DFT results

Compound & Space group & Case & Theory & Result \\
\hline
FeNi4Pd (100) & C2/m, #12 & 3.8 Å thick layer & DFT (PBEsol) & work function 4.6 eV \\
Hf2Sb & I4/mmm & Si substituting for Sb, 1 in 16 & DFT (r2SCAN) & density of states within about 0.4 eV of the Fermi level 0.656 states/eV per atom \\
MgO8Si2Zn3 & Imm2, #44 & Li_Mg defect, sublattice concentration 1/4 & DFT (r2SCAN) & net spin moment of the cell 1 μB; largest spin moment on one atom 0.074 μB \\
C3Ge7Sn2 & Cm, #8 & neutral Vac_Ge defect (site 2 of 7), supercell of 48 atoms & DFT (r2SCAN) & largest shift of a host atom 0.456 Å \\
AsGeRu2Sr & I4mm, #107 & - & r²SCAN+rVV10 & density of states within about 0.4 eV of the Fermi level 0.466 states/eV per atom \\
Ge5Si6Sn3 & P1, #1 & Pb_Sn defect (next to 1 Ge, 1 Si and 2 Sn), sublattice concentration 1/6 & DFT (r2SCAN) & lattice constant a 4.058 Å; lattice constant b 7.052 Å; lattice constant c 12.25 Å; mean distance from the doped site to its 4 nearest neighbours 2.710 Å; change in volume per atom 0.486 % \\
Ba2Ga3Al & Fmmm & Zr substituting for Ba (next to 4 Al and 8 Ga), 1 in 8 & DFT (r2SCAN) & substitution energy 1.7 eV \\
K8Au2TeCl5 & Cmmm & far pair & BEEF-vdW & net spin moment of the cell 2 μB; largest spin moment on one atom 0.423 μB \\
Co4ScZn & F-43m, #216 & neutral Co_Zn defect, supercell of 24 atoms & DFT (r2SCAN) & density of states within about 0.4 eV of the Fermi level 0.902 states/eV per atom; spin polarisation near the Fermi level -57.34 %; net spin moment of the cell 25.41 μB; largest spin moment on one atom 1.895 μB \\
Be2Hf & P6/mmm & (11-20) surface, 15.1 Å film & optB86b-vdW & work function 4.4 eV \\
CdF6MnTl2 & Fm-3m, #225 & - & DD-RSH-CAM & calculated widest gap near the Fermi level 5.989 eV; calculated gap between filled and empty levels 5.989 eV; largest spin moment on one atom 4.707 μB \\
Nb2Pt3 (001) & Immm, #71 & 21.2 Å thick layer & r²SCAN+SOC & density of states within about 0.2 eV of the Fermi level 0.853 states/eV per atom \\
Cd2Cl8K2Pd & C2/m, #12 & - & hybrid DFT (HSE06) & calculated band gap 3.4 eV \\
Rh5Sc4Zr & P4/mmm, #123 & - & DFT (PBEsol) & volume 16 Å³ per atom \\
Ag5Au6Cu (001) & Immm, #71 & 18.2 Å thick layer & SG4 & density of states within about 0.2 eV of the Fermi level 0.317 states/eV per atom \\
CoPd & P3m1, #156 & Ir_Co defect (site 3 of 3), 8.33% Ir doping & DFT (LDA) & density of states within about 0.4 eV of the Fermi level 1.206 states/eV per atom; spin polarisation near the Fermi level -48.09 %; net spin moment of the cell 24.17 μB; largest spin moment on one atom 1.910 μB \\
ClCs2GaH4 & P4/mmm, #123 & - & PBEsol+D3 & volume 25 Å³ per atom \\
NTa3Zn2 (001) & P4_132, #213 & 6.9 Å thick layer & GAM & work function 3.9 eV \\
Ge2Se8SiSn & P-4, #81 & neutral Vac_Si defect, supercell of 48 atoms & hybrid DFT (HSE06) & mean outward shift of the defect site's first shell of neighbours -0.473 Å; largest shift of a host atom 1.601 Å \\
La2AgSi3 & Fmmm & - & hybrid DFT (HSE06) & density of states within about 0.4 eV of the Fermi level 0.308 states/eV per atom \\
AsCu3S4 & P-43m, #215 & Be_Cu defect, sublattice concentration 1/12 & DFT (r2SCAN) & substitution energy -1.1 eV \\
Ca4GaP & P4/mmm & - & DFT (r2SCAN) & formation energy -0.7 eV per atom \\
AlLuPt & Pnma, #62 & Zr_Lu defect, sublattice concentration 1/8 & DFT (r2SCAN) & substitution energy 0.5 eV \\
HfPtS2Se2 & P-3m1, #164 & - & r²SCAN+rVV10 & lattice constant a 3.665 Å; lattice constant c 11.54 Å \\